DFT (r2SCAN) run on Ga₆IrNi₅ [C2/m] finished: reflectance at 450 nm = 45 %, reflectance at 550 nm = 43 %, reflectance at 633 nm = 45 %, reflectance at 650 nm = 46 %
DFT (r2SCAN) run on IrLa₂P₄Rh₃ [P4̄m2] finished: reflectance at 450 nm = 41 %, reflectance at 550 nm = 45 %, reflectance at 633 nm = 49 %, reflectance at 650 nm = 49 %
DFT (r2SCAN) run on Cu3WSe4 [P-43m] finished: reflectance at 450 nm = 38 %, reflectance at 550 nm = 31 %, reflectance at 633 nm = 32 %, reflectance at 650 nm = 31 %
DFT (r2SCAN) run on Au₅CuIn₂ [Pbam] finished: reflectance at 450 nm = 64 %, reflectance at 550 nm = 71 %, reflectance at 633 nm = 75 %, reflectance at 650 nm = 75 %